DFT results

Formula, Symmetry, System, Theory, Remark, Result
BaLaAlO4, #19, holes, r2SCAN with spin–orbit coupling, -, "Seebeck coefficient (1e+18 cm⁻³ doping, 600 K) 808 μV/K; Seebeck coefficient (1e+19 cm⁻³ doping, 600 K) 610 μV/K; Seebeck coefficient (1e+20 cm⁻³ doping, 600 K) 411 μV/K; Seebeck coefficient (1e+21 cm⁻³ doping, 600 K) 213 μV/K"
Ba3Y(BO3)3, #148, holes, HSE06 with spin–orbit coupling, "The holes are so heavy that they may hop rather than move in bands, which the calculation assumes", "Seebeck coefficient (1e+18 cm⁻³ doping, 600 K) 796 μV/K; Seebeck coefficient (1e+19 cm⁻³ doping, 600 K) 597 μV/K; Seebeck coefficient (1e+20 cm⁻³ doping, 600 K) 398 μV/K; Seebeck coefficient (1e+21 cm⁻³ doping, 600 K) 196 μV/K"
Mg2PdO4, #65, holes, r2SCAN with spin–orbit coupling, -, "Seebeck coefficient (1e+18 cm⁻³ doping, 600 K) 680 μV/K; Seebeck coefficient (1e+19 cm⁻³ doping, 600 K) 482 μV/K; Seebeck coefficient (1e+20 cm⁻³ doping, 600 K) 288 μV/K; Seebeck coefficient (1e+21 cm⁻³ doping, 600 K) 124 μV/K"
Y(SeO3)F, #14, electrons, r2SCAN with spin–orbit coupling, -, "Seebeck coefficient (1e+18 cm⁻³ doping, 600 K) -723 μV/K; Seebeck coefficient (1e+19 cm⁻³ doping, 600 K) -525 μV/K; Seebeck coefficient (1e+20 cm⁻³ doping, 600 K) -329 μV/K; Seebeck coefficient (1e+21 cm⁻³ doping, 600 K) -148 μV/K"
LiSr2NH2, #62, electrons, HSE06 with spin–orbit coupling, -, "Seebeck coefficient (1e+18 cm⁻³ doping, 600 K) -725 μV/K; Seebeck coefficient (1e+19 cm⁻³ doping, 600 K) -527 μV/K; Seebeck coefficient (1e+20 cm⁻³ doping, 600 K) -330 μV/K; Seebeck coefficient (1e+21 cm⁻³ doping, 600 K) -153 μV/K"
C16H16CdO10S, #5, holes, r2SCAN with spin–orbit coupling, "The holes are so heavy that they may hop rather than move in bands, which the calculation assumes", "Seebeck coefficient (1e+18 cm⁻³ doping, 600 K) 733 μV/K; Seebeck coefficient (1e+19 cm⁻³ doping, 600 K) 534 μV/K; Seebeck coefficient (1e+20 cm⁻³ doping, 600 K) 334 μV/K; Seebeck coefficient (1e+21 cm⁻³ doping, 600 K) 118 μV/K"
beta-Zn2V2O7, C2/m, holes, r2SCAN with spin–orbit coupling, -, "Seebeck coefficient (1e+18 cm⁻³ doping, 600 K) 761 μV/K; Seebeck coefficient (1e+19 cm⁻³ doping, 600 K) 562 μV/K; Seebeck coefficient (1e+20 cm⁻³ doping, 600 K) 366 μV/K; Seebeck coefficient (1e+21 cm⁻³ doping, 600 K) 179 μV/K"
InAlN2, #26, holes, r2SCAN with spin–orbit coupling, -, "Seebeck coefficient (1e+18 cm⁻³ doping, 600 K) 665 μV/K; Seebeck coefficient (1e+19 cm⁻³ doping, 600 K) 467 μV/K; Seebeck coefficient (1e+20 cm⁻³ doping, 600 K) 274 μV/K; Seebeck coefficient (1e+21 cm⁻³ doping, 600 K) 120 μV/K"
Fe2P-type BaI2, -, electrons, HSE06 with spin–orbit coupling, -, "Seebeck coefficient (1e+18 cm⁻³ doping, 600 K) -500 μV/K; Seebeck coefficient (1e+19 cm⁻³ doping, 600 K) -304 μV/K; Seebeck coefficient (1e+20 cm⁻³ doping, 600 K) -129 μV/K"
BaSrCu2S2F2, #99, electrons, r2SCAN with spin–orbit coupling, -, "Seebeck coefficient (1e+18 cm⁻³ doping, 600 K) -566 μV/K; Seebeck coefficient (1e+19 cm⁻³ doping, 600 K) -369 μV/K; Seebeck coefficient (1e+20 cm⁻³ doping, 600 K) -180 μV/K; Seebeck coefficient (1e+21 cm⁻³ doping, 600 K) -44 μV/K"
Ba2CaSeO6, #225, holes, r2SCAN with spin–orbit coupling, -, "Seebeck coefficient (1e+18 cm⁻³ doping, 600 K) 832 μV/K; Seebeck coefficient (1e+19 cm⁻³ doping, 600 K) 634 μV/K; Seebeck coefficient (1e+20 cm⁻³ doping, 600 K) 435 μV/K; Seebeck coefficient (1e+21 cm⁻³ doping, 600 K) 238 μV/K"
BaSr4O5, #12, holes, HSE06 with spin–orbit coupling, -, "Seebeck coefficient (1e+18 cm⁻³ doping, 600 K) 813 μV/K; Seebeck coefficient (1e+19 cm⁻³ doping, 600 K) 615 μV/K; Seebeck coefficient (1e+20 cm⁻³ doping, 600 K) 418 μV/K; Seebeck coefficient (1e+21 cm⁻³ doping, 600 K) 226 μV/K"
Ba6Sc2W3O18, R-3m, holes, HSE06 with spin–orbit coupling, -, "Seebeck coefficient (1e+18 cm⁻³ doping, 600 K) 837 μV/K; Seebeck coefficient (1e+19 cm⁻³ doping, 600 K) 638 μV/K; Seebeck coefficient (1e+20 cm⁻³ doping, 600 K) 440 μV/K; Seebeck coefficient (1e+21 cm⁻³ doping, 600 K) 242 μV/K"
YInO3, Pnma, electrons, r2SCAN with spin–orbit coupling, -, "Seebeck coefficient (1e+18 cm⁻³ doping, 600 K) -464 μV/K; Seebeck coefficient (1e+19 cm⁻³ doping, 600 K) -270 μV/K; Seebeck coefficient (1e+20 cm⁻³ doping, 600 K) -104 μV/K"
K2NaYF6, Fm-3m, holes, HSE06 with spin–orbit coupling, "The holes are so heavy that they may hop rather than move in bands, which the calculation assumes", "Seebeck coefficient (1e+18 cm⁻³ doping, 600 K) 871 μV/K; Seebeck coefficient (1e+19 cm⁻³ doping, 600 K) 672 μV/K; Seebeck coefficient (1e+20 cm⁻³ doping, 600 K) 474 μV/K; Seebeck coefficient (1e+21 cm⁻³ doping, 600 K) 274 μV/K"
In4GeSb2Te, #121, electrons, HSE06 with spin–orbit coupling, -, "Seebeck coefficient (1e+18 cm⁻³ doping, 600 K) -148 μV/K; Seebeck coefficient (1e+19 cm⁻³ doping, 600 K) -69 μV/K"